DFT results

According to DFT (PBEsol), arsenic incorporated on the selenium sublattice (next to 3 Mo) in MoWSe2Te2 in P3m1 (1 in 8) (remark: doubtful: it includes the strain energy of another functional's geometry) has a substitution energy of 1.25 eV.

At the DFT (PBEsol) level, Sn substituting for Sb in rhombohedral Sb in R-3m (1 in 32) (remark: doubtful: it includes the strain energy of another functional's geometry) shows a substitution energy of -0.08 eV.

According to r²SCAN+rVV10, silicon incorporated on the gallium sublattice in GaInAsSb in Pmm2 (1 in 8) has a substitution energy of 1.30 eV.

According to PET-OMat-S+D3(BJ) (machine-learned potential), bismuth incorporated on the silicon sublattice (site 1 of 2) in 4H-silicon carbide (1 in 16) has a substitution energy of 5.50 eV.

At the optB88-vdW level, vanadium incorporated on the tungsten sublattice in MoWS2Te2 in P3m1 (1 in 4) (remark: doubtful: it includes the strain energy of another functional's geometry) shows a substitution energy of -0.61 eV.

At the DFT (PBEsol) level, C substituting for N in WMoN2 in P63/mmc (1 in 16) shows a substitution energy of 0.41 eV.

According to MACE-MPA-0 (machine-learned potential), Pb substituting for Al in W2AlGaB2 in C2 (1 in 5) has a substitution energy of 3.44 eV.

At the DFT (PBE) level, bromine incorporated on the tellurium sublattice in Mg2TeSe in P-4m2 (1 in 8) shows a substitution energy of 0.61 eV.

At the MACE-MPA-0 (machine-learned potential) level, aluminum incorporated on the silicon sublattice (site 1 of 5) in Si5GeN8 in Pm (1 in 10) shows a substitution energy of 0.85 eV.

According to DFT (PBE), lithium incorporated on the copper sublattice in Al4ZnCu in I422 (1 in 4) has a substitution energy of 0.40 eV.

At the PET-MAD-S 1.6 (machine-learned potential) level, zinc incorporated on the aluminum sublattice (next to 8 Al and 4 Mg) in Al3Mg in Cmmm (1 in 24) shows a substitution energy of 0.03 eV.

According to DFT (PBE), bismuth incorporated on the tellurium sublattice (site 2 of 2) in IrSeTe in R3 (1 in 8) has a substitution energy of -0.04 eV.

At the DFT (PBEsol) level, Te substituting for Bi in LuNiBi in I-4m2 (under -1% of biaxial strain in the (001) plane, 1 in 8) shows a substitution energy of -0.32 eV.

According to r2SCAN meta-GGA, Cl substituting for O (next to 2 Ge and 1 Si) in GeSiO4 in Cmmm (1 in 16) has a substitution energy of 8.11 eV.

At the DFT (PBE) level, cadmium incorporated on the indium sublattice (site 4 of 4) in In4P3As in R3m (1 in 16) shows a substitution energy of 0.88 eV.

At the r²SCAN+D3(BJ) level, P substituting for Se in WSSe in P-3m1 (1 in 8) shows a substitution energy of 1.24 eV.

At the DFT (PBEsol) level, nitrogen incorporated on the carbon sublattice in Nb2CP MAX phase (1 in 8) shows a substitution energy of -0.75 eV.

At the DFT (PBEsol) level, zinc incorporated on the cobalt sublattice in PtCo3Si4 in R3 (1 in 12) shows a substitution energy of 2.65 eV.

According to r2SCAN meta-GGA, rubidium incorporated on the potassium sublattice in high-pressure rhombohedral KO3Cl (1 in 7) (remark: doubtful: it includes the strain energy of another functional's geometry) has a substitution energy of -0.02 eV.

According to SevenNet-0 (machine-learned potential), manganese incorporated on the vanadium sublattice in AlB2-type vanadium diboride (1 in 8) has a substitution energy of 1.26 eV.

At the DFT (PBEsol) level, selenium incorporated on the nitrogen sublattice (site 3 of 4) in AlSc5N6 in P2/m (1 in 12) shows a substitution energy of 3.38 eV.

According to DFT (PBE), Cd substituting for Al in LaYAl2O6 in R32 (1 in 8) (remark: doubtful: it includes the strain energy of another functional's geometry) has a substitution energy of 8.02 eV.

At the DFT-LDA level, cadmium incorporated on the gallium sublattice (site 1 of 2) in gallium selenide in P-6m2 (1 in 16) shows a substitution energy of 1.12 eV.

At the r2SCAN meta-GGA level, zirconium incorporated on the tantalum sublattice in Ti3TaSi4 in Pmmm (1 in 4) shows a substitution energy of -0.45 eV.